{"compound": "reactant complex of the gas-phase reaction Hf(CH3O)3Cp + SiH(OSiH3)3 → HfH(CH3O)2Cp + Si(OCH3)(OSiH3)3", "system": "singlet; second reactant: a molecular model of a hydride; surface modeled: silica", "method": "ωB97X-D3(BJ)", "Si-O distance (bond that the reaction forms) [Å]": 1.83, "Si-O Mayer bond order (bond that the reaction forms)": 0.67}
{"compound": "the gas-phase dissociative ionization e⁻ + Ru(CO)(tBu-dad) → Ru(tBu-dad) + CO⁺ + 2 e⁻", "system": "tBu-dad: 1,4-di-tert-butyl-1,4-diazabutadiene", "method": "PBE0-D3(BJ)//ωB97X-D3(BJ)", "remark": "not checked against measurements; a ground state's spin is unsure", "thermochemical threshold energy at 0 K [eV]": 16.46}
{"compound": "Al_Hf near the a-HfO2/a-Al2O3 interface", "system": "site in the amorphous HfO2 film, 1.6 Å off interface 2, CN = 7 (O)", "method": "DFT-HSE06", "remark": "one site in one model; shallow levels aren't counted; includes a wider rearrangement of the stack", "stable charge across the gap of amorphous HfO2 [e]": -1}
{"compound": "HfSiO4", "space_group": "I41/amd", "system": "N on O's site next to Ti on Hf's site, in its lowest form at each charge", "method": "DFT-HSE06", "remark": "the supercell may bias an open shell's anisotropy; not checked against measurements", "transition level above the valence band top at a hydrostatic volume change of -1.5% (0/-1) [eV]": 2.268, "transition level above the valence band top at a hydrostatic volume change of +1.5% (0/-1) [eV]": 2.172, "transition level above the valence band top at -2% biaxial strain in the (001) plane (0/-1) [eV]": 2.270, "transition level above the valence band top at +2% biaxial strain in the (001) plane (0/-1) [eV]": 2.124, "transition level above the valence band top at -1% strain under uniaxial stress along [100] in the most favourable orientation (0/-1) [eV]": 2.248, "transition level above the valence band top at +1% strain under uniaxial stress along [100] in the most favourable orientation (0/-1) [eV]": 2.210}
{"compound": "reaction Sc(cyclo[CCHCHCHCH])Cp2* → ScCp2* + cyclo[CCHCHCHCH]* on Sc/Si-terminated ScSi(010) (axes c < a < b)", "method": "harmonic transition-state theory on optB88-vdW//rev-vdW-DF2", "remark": "the same calculation in rev-vdW-DF2 missed its lab check on barriers; an adsorbate's ring lies on the surface, and has nearly left its metal; the saddle has no imaginary mode on a rigid slab; the barrier may be too low, as DFT didn't follow the whole path", "log10 of the forward rate constant in s⁻¹ (200 °C)": 3.2, "log10 of the forward rate constant in s⁻¹ (300 °C)": 4.9, "log10 of the forward rate constant in s⁻¹ (400 °C)": 6.2}
{"compound": "capacitor at V = 0 (film: wurtzite Al0.67Sc0.33N (0001), both electrodes: TiN (111) with Ti termination)", "system": "8 cation planes thick, ordered alloy with zigzag chains of the rarer cation, rock-salt TiN strained to fit the film, single domain, with 1/3 F added for each outermost cation at its top interface, at the top electrode", "method": "PBEsol with a finer k-mesh on r2SCAN+rVV10 geometries", "remark": "the same calculation in r2SCAN+rVV10 missed its lab check; the electrode is strained by up to 5.6%; an interface reacted; a band edge is near the Fermi level in r2SCAN+rVV10, so carriers may spill into the film; includes any change in the interface's bonding", "change in the electron barrier on polarization switching (pointing away from the electrode minus toward it) [eV]": -0.92}
{"compound": "A-type La2O3", "system": "Ni_La center, charge +1, spin 2, about Cs symmetry, nucleus: O with 5 La at 2.67 to 2.81 Å and 4 O at 2.96 to 3.03 Å, 3.34 Å from the atom with the most spin", "method": "DFT-HSE06", "remark": "a lower, rearranged state exists", "isotropic ¹⁷O hyperfine coupling a [MHz]": -10.2, "axial ¹⁷O hyperfine coupling b (A∥ = a + 2b) [MHz]": -31.6, "quadrupole coupling eQVzz/h of ¹⁷O [MHz]": -15.8, "field-gradient asymmetry η": 0.01, "net spin on the atom (in its Voronoi cell) [electrons]": 0.878, "net s spin on the atom (in its PAW sphere) [electrons]": 0.012}
{"compound": "Ti2CN", "space_group": "I41/amd", "system": "Zn_C center, ordered phase of the alloy", "method": "RPBE on r2SCAN geometries", "remark": "not checked against measurements", "solution energy (against bulk Zn and diamond) [eV]": 4.67}
{"compound": "wurtzite GaN", "space_group": "P63mc", "system": "Sc on Ga's site next to interstitial Be, charge +2, atom: N with 1 Be at 1.63 Å, 3 Ga at 2.02 to 2.03 Å and 1 Sc at 2.16 Å, 1.6 Å from the defect", "method": "PBEsol ΔSCF on r2SCAN geometries", "remark": "such values missed their lab check", "core-level N 1s binding-energy shift (relative to the perfect crystal) [eV]": 1.08}
{"compound": "β-Ga2O3", "system": "N_O–Li_Ga pair, charge +1, spin 1, on the Ga site with 4 O at a mean 1.84 Å and the O site with 3 Ga at a mean 1.91 Å, about C1 symmetry, nucleus: Ga with 4 O at 1.80 to 1.99 Å, 2.74 Å from the atom with the most spin", "method": "r2SCAN on HSE06 geometries", "remark": "the isotropic part lacks core polarization; in a test radical the isotropic part was over 25% off the all-electron value", "isotropic ⁶⁹Ga hyperfine coupling a [MHz]": 73.6, "axial ⁶⁹Ga hyperfine coupling b (A∥ = a + 2b) [MHz]": 7.18}
{"compound": "reaction Rh(CH2CHCHCH2)(Cp)* + H* → Rh(CH2CHCHCH2)* + CpH* on Rh(211) precovered with 11.2 H per nm²", "system": "cell cross-section 1.78 nm^2", "method": "rev-vdW-DF2", "remark": "the barrier may be too low, as DFT didn't follow the whole path; DFT didn't follow the whole path", "Rh-C distance in the transition state (breaking bond) [Å]": 2.25, "C-H distance in the transition state (forming bond) [Å]": 1.42, "magnitude of the transition state's imaginary frequency (rigid slab) [cm-1]": 765, "net Bader charge on the adsorbate in the transition state [e]": 0.05, "zero-point correction to the forward barrier [eV]": -0.03}
{"compound": "bare Cu2O (111) substrate", "system": "surface O atom (bonded to 3 Cu, and to Hf of the adsorbate; 0.1 Å above the adsorbate-free surface's top heavy atom) beside intact adsorbed HfCp(NMe2)3, θ = 0.81 nm⁻²", "method": "r2SCAN on r2SCAN+rVV10 geometries", "remark": "another termination may be more stable; the surface is metastable, as it has a lower form; partly dissociated, with a bond stretched by over 18%", "Bader charge of O (ground state) [e]": -1.17, "Bader charge of O (with the core hole, counting its charge) [e]": -0.77}
{"compound": "c-In2O3", "system": "H_i–Zn_In pair, indium site having 6 oxygen neighbours, mean distance 2.19 Å, excess of spin-up over spin-down worth 1 μB at charge +1 and 0 μB at charge 0, charge 0 relaxed to a metastable form", "method": "HISS + one-dimensional multiphonon theory with HSE06 coupling", "remark": "the carrier changes its orbital on the way; the host also self-traps holes; from an extrapolated curve; such values missed their lab check badly, and real capture can be far faster", "direct multiphonon capture cross-section at 300 K (hole capture at charge 0) [cm²]": 4e-15}
{"compound": "zinc-blende GaSb", "system": "Fe_i center", "method": "DD-RSH-CAM", "remark": "a lower state may be missing; a further charge may be stable; this method missed its lab check", "highest stable charge [e]": 2, "lowest stable charge [e]": 0.00}
{"compound": "the reaction N2O* → NO* + N* on Ru(0001) precovered with 0.6 cymene per nm²", "system": "1.59 nm² cell, cymene: p-cymene", "method": "r2SCAN+rVV10//rev-vdW-DF2", "remark": "the same calculation in rev-vdW-DF2 missed its lab check on clean surfaces' barriers; the clean surface's value is doubtful; the clean surface's cell may differ in width", "energy of the transition state less that on the clean surface, both relative to the gas [eV]": -0.06}
{"compound": "monoclinic HfO2", "space_group": "P21/c", "system": "C on O's site next to Nb on Hf's site, charge -2, spin 1/2, on the O site with 4 Hf at a mean 2.20 Å, about C1 symmetry, nucleus: Nb with 1 C at 1.99 Å and 6 O at 2.10 to 2.36 Å, part of the defect and with the most spin", "method": "DFT-HSE06", "remark": "transition-metal guests' couplings missed their lab check; much of the isotropic part may be the PAW potential's error; the PAW potential put a test molecule's isotropic part far off; the orbital term is left out, and may be large", "isotropic ⁹³Nb hyperfine coupling a [MHz]": -310}
{"compound": "bare Cu(111) slab", "system": "O atom (bonded to C and Ge) of intact adsorbed Ge(OMe)4, θ = 1.14 nm⁻²", "method": "r2SCAN ΔSCF on r2SCAN+rVV10 geometries", "remark": "its lab check passed, but had no case like this; at best metastable, as a reacted form is lower; the hole is probably overscreened in this small cell", "core-level O 1s binding energy (from the Fermi level, calibrated to one measured line) [eV]": 531.06}
{"compound": "alpha-Al2O3", "system": "Ga_Al–F_O pair, most favourable atomic arrangement for each defect charge", "method": "DD-r2SCAN", "remark": "not checked against measurements", "relaxation volume (charge +1, Fermi level at the valence band top) [Å³]": 4.0, "relaxation volume (charge +1, Fermi level at the conduction band bottom) [Å³]": 12.1, "slope of the formation energy with tensile biaxial strain in the (001) plane (charge +1, Fermi level at the valence band top) [meV/%]": -32, "slope of the formation energy with tensile strain under uniaxial stress along [100] (charge +1, Fermi level at the valence band top, minimum over orientations) [meV/%]": -39, "slope of the formation energy with tensile strain under uniaxial stress along [100] (charge +1, Fermi level at the valence band top, maximum over orientations) [meV/%]": 4}
{"compound": "wurtzite AlN", "system": "N_i–Ga_Al pair, most favourable atomic arrangement for each defect charge", "method": "DFT-HSE06", "remark": "not checked against measurements", "relaxation volume (charge +2, Fermi level at the valence band top) [Å³]": 14.4, "relaxation volume (charge +2, Fermi level at the conduction band bottom) [Å³]": 28.4, "slope of the formation energy with tensile biaxial strain in the (001) plane (charge +2, Fermi level at the valence band top) [meV/%]": -40, "slope of the formation energy with tensile strain under uniaxial stress along [100] (charge +2, Fermi level at the valence band top, minimum over orientations) [meV/%]": -20, "slope of the formation energy with tensile strain under uniaxial stress along [100] (charge +2, Fermi level at the valence band top, maximum over orientations) [meV/%]": -5}
{"compound": "substitutional Ga at the Σ9 (221)[1-10] symmetric tilt grain boundary of fcc Al", "system": "one Ga atom per 0.48 nm² of GB area, tension normal to the GB at 0 K, lateral lattice parameters fixed, 80-site bicrystal, minimum width 5.6 Å, GB spacing 14 Å", "method": "RPBE", "remark": "not checked against measurements; usually a few % past an instability", "ideal tensile strength (the highest normal stress) [GPa]": 7.7}
{"compound": "HfZrO4", "space_group": "Pc", "system": "Ta_Hf center, polar orthorhombic phase, Hf and Zr in alternate (001) planes, charge -2, spin 1/2, about C1 symmetry, nucleus: Ta with 6 O at 2.06 to 2.36 Å, part of the defect and with the most spin", "method": "DD-PBE0 on HSE06 geometries", "remark": "transition-metal guests' couplings missed their lab check; this charge is never the stable one; the orbital term is left out, and may be large; the isotropic part lacks core polarization", "axial ¹⁸¹Ta hyperfine coupling b (A∥ = a + 2b) [MHz]": 46.7}
{"compound": "sphalerite (ZnS)", "system": "V_S center, M_tot = 0 μ_B at q = 0, M_tot = 1 μ_B at q = -1", "method": "DD-r2SCAN", "remark": "such values missed their lab check", "relaxation energy (charge 0, from the geometry of charge -1) [eV]": 0.86, "Huang Rhys factor (charge 0, from the geometry of charge -1)": 60, "effective phonon energy (charge 0, along the 0/-1 configuration coordinate) [meV]": 13, "effective phonon energy (charge -1, along the 0/-1 configuration coordinate) [meV]": 16, "emission width at 0 K (hole capture at charge -1) [eV]": 0.27}
{"compound": "amorphous In-Ga oxide (In:Ga = 1:2)", "system": "O atom (neighbours Ga at 1.88 Å (which has 5 O), In at 2.06 Å (6 O), In at 2.17 Å (6 O); 3.12 Å from the defect) at an O vacancy (charge 0; the missing O was bonded to 3 Ga; nearest metals Ga at 1.5 Å, Ga at 1.5 Å, Ga at 2.4 Å, Ga at 3.0 Å and Ga at 3.0 Å)", "method": "HSE06 ΔSCF on r2SCAN geometries", "remark": "not checked against measurements; a learned potential made the glass", "core-level O 1s binding-energy shift (relative to its element's mean in the defect-free film) [eV]": -0.94}
{"compound": "amorphous In-Zn mixed oxide with a molar In-to-Zn ratio of 1:1", "system": "O atom (bonded to 1 In and 3 Zn at 1.93 to 2.11 Å) (the higher in coupling of 2 such), no defects, quench #5", "method": "LAK on r2SCAN geometries", "remark": "such values missed their lab check; a learned potential made the glass", "quadrupole coupling C_Q of ¹⁷O [MHz]": -1.40}
{"compound": "Ni on W's site beside an adatom of H in free-standing monolayer 2H-WS2", "method": "r2SCAN+rVV10", "remark": "a lower bound, as the guest's own compounds aren't counted; not checked against measurements", "formation energy when neutral (W-rich, with Ni from fcc Ni and H from H2 gas) [eV]": 4.01, "formation energy when neutral (S-rich, with Ni from fcc Ni and H from H2 gas) [eV]": 1.46}
{"compound": "rock-salt MgO", "system": "N_O–N_O pair, charge +3, C2v symmetry, local vibrational mode: the highest of 2, mainly a stretch of N-N", "method": "PBEsol at r2SCAN's lattice", "remark": "its lab check passed, but had no case like this", "harmonic wavenumber [cm-1]": 1777}
{"compound": "saddle point for the gas-phase SnCl4 + GeH4 → SnHCl3 + GeH3Cl ligand-exchange reaction", "system": "on the S = 0 spin surface", "method": "ωB97X-D3(BJ)", "magnitude of the imaginary frequency [cm-1]": 317, "Sn-Ge distance (additional bond between the two reactants) [Å]": 3.30, "Sn-Ge Mayer bond order (additional bond between the two reactants)": 0.15, "total Hirshfeld charge on the first reactant's atoms [e]": -0.15}
{"compound": "2H-MoTe2", "space_group": "P63/mmc", "system": "Bi_Mo center", "method": "r2SCAN+rVV10 with HSE06 band edges", "remark": "this method missed its lab check", "highest stable charge [e]": 1}
{"compound": "m-ZrO2 (-111) slab in vacuum (P21/c, 6 cation layers)", "system": "clean surfaces, 2 Ga substituting for Zr and 1 O vacancy per 44 Å² cell, dopants in the central layers", "method": "r2SCAN+rVV10", "remark": "not checked against measurements", "solution energy (taking up β-Ga2O3 and giving off monoclinic ZrO2) [eV per Ga]": 1.330, "magnitude of the change on doping in the vacuum-level step [eV]": 0.10}
{"compound": "Si(001)-(2×1) surface covered with adsorbed hydrogen", "system": "band of the antisymmetric stretch of H bonded to Ge and Si (one mode per cell) at the reacting site after the step H* + H* → H2(g) (with both atoms from the first of two neighbouring top atoms that aren't dimerised (SiH-H and GeH-H); each site atom also has an outer H), supercell cross-section 2.4 nm²", "method": "r2SCAN+rVV10", "remark": "not checked against measurements; the product may have lower forms", "infrared intensity (per cell, field normal to the surface) [km/mol]": 8.8}
{"compound": "MoHF4 + H → MoF4 + H2 reaction with all species adsorbed on Mo(110)", "method": "harmonic transition-state theory on RPBE//rev-vdW-DF2", "remark": "only an estimate, as no saddle converged", "log10 of the forward rate constant in s⁻¹ (200 °C, per site at unit coverages)": 7.3, "log10 of the forward rate constant in s⁻¹ (300 °C, per site at unit coverages)": 8.3, "log10 of the forward rate constant in s⁻¹ (400 °C, per site at unit coverages)": 9.0, "log10 of the backward rate constant in s⁻¹ (300 °C, per site at unit coverages)": 12.7}
{"compound": "the aqueous oxidation of the Si-H bond of SiH(NH2)2-H (a cluster model of hydrogen-rich nitride or polysilazane) by HO2⁻", "system": "3 further explicit waters, etchant at 1 mol/L, multistep oxidation", "method": "ωB97M-V/C-PCM//B3LYP-D4", "remark": "this method missed its lab check; the change with temperature is unreliable; probably overstates the barrier, as another protonated group would leave first; probably too high, as this functional overestimates saddles with a long O-O bond", "log10 of the Eyring rate per bond in s⁻¹ (80 °C, 1 mol/L of etchant)": 0.5}